{"formula": "α-alumina", "sg": "R-3c", "case": "Ca-Ge pair (Ca_Al–Ge_Al), charge -1, spin 1/2, about C3 symmetry, nucleus: Ca with 6 O at 2.07 to 2.29 Å, part of the defect, 2.88 Å from the atom with the most spin", "xc": "HSE06", "remark": "this charge is never the stable one", "calcium-43 NQCC [MHz]": -5.14, "asymmetry parameter of the electric-field-gradient (EFG) tensor": 0.00, "spin density integrated over the atom's Voronoi cell [electrons]": -0.001, "d-projected spin magnetization within the atom's PAW sphere [electrons]": -0.001}
{"formula": "wurtzite zinc oxide", "case": "Zn-site Ru, spin state with total moment 5 μB for defect charge +1 and 4 μB for defect charge 0", "xc": "DD-r2SCAN", "remark": "such values missed their lab check", "spectral width of the emission at T = 0 K (h⁺ capture, initial q = 0) [eV]": 0.49}
{"formula": "*RuH(PF3)4 → *Ru(PF3)4 + *H over Ru(0001)", "xc": "harmonic transition-state theory on RPBE//rev-vdW-DF2", "remark": "a bond is so stretched that an adsorbate may be little more than its pieces", "base-10 logarithm of the forward reaction rate constant in s⁻¹ at 200 °C": 11.5, "base-10 logarithm of the forward reaction rate constant in s⁻¹ at 300 °C": 11.8, "base-10 logarithm of the forward reaction rate constant in s⁻¹ at 400 °C": 12.0}
{"formula": "gas-phase dissociative electron attachment e⁻ + PhPO3H2 → C6H6O2P (SMILES O=[P](O)c1ccccc1) + OH⁻", "case": "parent molecule: phenylphosphonic acid", "xc": "CCSD(T)//ωB97X-D3(BJ)", "remark": "not checked against measurements", "0 K thermochemical threshold energy [eV]": 3.31}
{"formula": "orthorhombic antimony selenide", "case": "Pd at an interstitial site", "xc": "HSE06", "nearest-neighbour distance dNN of Pd (neighbour: Sb), charge +4 [Å]": 2.55, "nearest-neighbour distance dNN of Pd (neighbour: Se), charge +2 [Å]": 2.49, "nearest-neighbour distance dNN of Pd (neighbour: Se), charge 0 [Å]": 2.45, "nearest-neighbour distance dNN of Pd (neighbour: Se), charge -2 [Å]": 2.57}
{"formula": "CH3CCH2N(CH3)CH3(a) → N(CH3)2(a) + CH3CCH2(a) at the Al-terminated NiAl(100) surface", "xc": "RPBE//rev-vdW-DF2", "remark": "not checked against measurements", "reaction energy at infinite separation of the adsorbed species [eV]": -0.83}
{"formula": "pristine (0001) facet of Ti", "case": "ordered monolayer of the amine C10H6F17N (R-NH2 → RNH2*, R = 1H,1H,2H,2H-perfluorodecyl), packing density 2.69 molecules/nm², 1 per supercell", "xc": "rev-vdW-DF2", "remark": "r2SCAN+rVV10's magnetism here may be an artefact; without spin, though the layer may be magnetic", "number of gauche defects in the tails [per cell]": 0, "average number of molecule–surface bonds [per molecule]": 1, "distance from the adsorbed molecule's N to the surface Ti it is bonded to [Å]": 2.22}
{"formula": "bilayer of α-In2Se3-type Ga2S3 (fourfold side down) on α-In2Se3-type Ga2S3 (fourfold side up) sliding from AcBbA BcCaB to AcBbA CaAbC stacking", "case": "registry given bottom first, anions in caps", "xc": "optB86b-vdW", "remark": "not checked against measurements", "ideal interlayer shear strength [MPa]": 307}